Calculated properties

formula, space group, case, theory, remark, result
ZrTiSb2, P2_1, -, PBEsol, -, V/N 21 Å^3/atom
(010) CaZr5N6 surface, C2/m, 4.9 Å film, r2SCAN+SOC, -, work function Φ 2.9 eV
CrSnS2, P-1, "N substituting for S, 1 in 16", r²SCAN, doubtful: the result may owe much to the strain of another method's geometry, mean density of states in a window of roughly ±0.4 eV centred on EF 0.247 states/eV per atom; total spin moment per cell 0.066 μ_B; highest spin moment of any atom 2.595 μ_B
Cs2SrGe2Se4, C2/m, -, PBEsol, -, me* 0.30 m0
CaVB4, P6/mmm, -, LDA, -, mean density of states in a window of roughly ±0.4 eV centred on EF 0.339 states/eV per atom
(010) Bi3SbTe6 surface, P2_1/m, 8.6 Å film, LDA, -, CBM depth below vacuum 4.3 eV
InAlGaBP4, Pm, -, PBEsol, -, incompressibility 86 GPa
(11-20) Cd3Zn2S2Se3 surface, R3m, 4.1 Å film, HSEsol, -, E_vac − E_VBM 6.5 eV
SrH2S2, P-3m1, "nanosheet, 4 layers", r2SCAN+D4, -, me* 0.68 m0
BeZnS2, Cm, "(010) surface, 7.2 Å film", r²SCAN, -, surface energy per unit area 0.6 J m⁻²
BaRuSbO6, P312, "Ba_i^{0} defect, 27-atom cell", r²SCAN, -, calculated widest band gap in the vicinity of the Fermi level 1.116 eV; calculated energy gap between occupied and unoccupied states 0.197 eV
(100) UCuAs2 surface, P4/nmm, 7.8 Å film, r²SCAN, -, mean density of states in a window of roughly ±0.2 eV centred on EF 0.618 states/eV per atom; spin polarization near the Fermi level 62.35 %; highest spin moment of any atom 2.276 μ_B
(110) BaPt2Sb2 surface, C2/m, 9.5 Å film, MACE-MPA-0 (machine-learned potential), -, surface energy per unit area 0.6 J m⁻²
TiV3C2Ge2, P3m1, "Ge_V^{0} defect (site 2 of 3), 32-atom cell", HISS, -, mean density of states in a window of roughly ±0.4 eV centred on EF 0.409 states/eV per atom
WVO4, Pbcn, "(010) surface, 5.5 Å film", PBEsol, not the ground state, work function Φ 4.8 eV
(110) Fe2Pd3Au surface, P4/mmm, 7.7 Å film, HSE06, -, calculated band gap 0.0 eV